Computed values

zirconium diboride (ZrB2) [P6/mmm, #191], vacancy-assisted Zn migration, substitutional on the Zr site, paired with V_Zr | r²SCAN | QTAIM (Bader) net atomic charge of Zn at the saddle point 0.48 e | local magnetic moment on Zn in the transition state 0 μB | relaxation volume at the saddle point -0.2 Å^3 | closest Zn-B contact in the saddle-point configuration 2.26 angstrom | closest Zn-Zr contact in the saddle-point configuration 2.70 angstrom
NbC [Fm-3m], Zn migration by the interstitial mechanism | r²SCAN | QTAIM charge of Zn in the ground-state configuration 0.49 e | magnetic moment of the zinc atom in the minimum-energy configuration 0 μB | defect-induced volume change upon relaxation, lowest-energy state 17.3 Å^3 | shortest Zn-C distance in the lowest-energy state 1.98 angstrom | shortest Zn-Nb distance in the lowest-energy state 2.33 angstrom
zinc-blende GaAs [F-43m], As on Ga's site next to Zn on Ga's site, charge -1, atom: Zn with 4 As at 2.43 to 2.46 Å, part of the defect | r²SCAN | ground-state q_Bader(Zn) 0.56 e
single Zn atom on free-standing monolayer 1H-MoSe2 with one Se of the top layer substituted by O, as adsorbed, bottom-side approach | r2SCAN+rVV10 | net atomic charge of Zn from Bader analysis 0.07 e | atomic moment of zinc by Hirshfeld analysis 0.00 μB | spin moment of the whole cell (N↑ − N↓) 0.0 μB | nearest-neighbour Zn–Se distance 3.31 angstrom
O-precovered Ru(0001) (0.25 ML, hcp sites, 2×2), Zn atom (bonded to 2 C, and to Ru of the surface) of intact adsorbed ZnMe2, coverage = 0.99/nm2 | r2SCAN on r2SCAN+rVV10 geometries (remark: at best metastable, as a reacted form is lower) | ground-state partial charge on Zn from Bader analysis 0.82 e | Bader charge on core-ionised Zn, counting the hole's positive charge 1.27 e | gain in QTAIM electron population of the adsorbate due to the core hole (exaggerates the charge transfer) 0.45
hydroxyl-terminated wurtzite ZnO(0001) with bridging OH at a surface density of 5.6 nm⁻², surface Zn atom (bonded to H and 3 O; 1.4 Å below the adsorbate-free surface's top heavy atom) beside intact adsorbed trisilylamine, coverage = 0.92/nm2 | r2SCAN on r2SCAN+rVV10 geometries (remark: the slab has an unscreened polarization field; at best metastable, as a reacted form is lower; a bond of the surface opens) | ground-state partial charge on Zn from Bader analysis 1.19 e | Bader charge on core-ionised Zn, counting the hole's positive charge 1.75 e
dimolybdenum carbide (Mo2C) [Pbcn, #60], interstitial Zn diffusion, lattice constants a < c < b | r²SCAN | QTAIM charge of Zn in the ground-state configuration -0.19 e | magnetic moment of the zinc atom in the minimum-energy configuration 0 μB | defect-induced volume change upon relaxation, lowest-energy state 13.8 Å^3 | shortest Zn-C distance in the lowest-energy state 2.34 angstrom | shortest Zn-Mo distance in the lowest-energy state 2.36 angstrom
IrAl [Pm-3m, #221], vacancy-assisted Zn migration, substitutional on the Al site, paired with V_Al | r²SCAN | QTAIM charge of Zn in the ground-state configuration 0.63 e | magnetic moment of the zinc atom in the minimum-energy configuration 0 μB | defect-induced volume change upon relaxation, lowest-energy state -7.4 Å^3 | shortest Zn-Ir distance in the lowest-energy state 2.60 angstrom | shortest Zn-Al distance in the lowest-energy state 2.96 angstrom